Simulation summary

Formula	Symmetry	Method	Mean distance from K to its 8 nearest neighbours [Å]
Rb4K2Au4BrCl	Imm2	r²SCAN	3.473
K2PbI4	C2/m	HSE	3.717